Simulation summary

| Crystal | Case | Theory | Remark | Onset of the O K-edge absorption (where the cross-section reaches 0.25 Mb) [eV] | Centroid of the O K-edge absorption (over 528 to 548 eV) [eV] | Peak energy of the O K-edge absorption (1st of 4 peaks) [eV] | Peak energy of the O K-edge absorption (2nd of 4 peaks) [eV] | Peak energy of the O K-edge absorption (3rd of 4 peaks) [eV] | Peak energy of the O K-edge absorption (4th of 4 peaks) [eV] |
|---|---|---|---|---|---|---|---|---|---|
| InGaZnO4 with an amorphous structure | O atom (neighbours Ga at 1.85 Å (which has 5 O), In at 2.14 Å (6 O), In at 2.24 Å (6 O)), defect-free quenched configuration #2, spectral broadening 1 eV, measured ZnO peak used as the energy calibration standard | LAK with a full core hole on r2SCAN geometries | such values missed their lab check; a learned potential made the glass | 531.39 | 538.37 | 532.8 | 534.8 | 539.8 | 546.8 |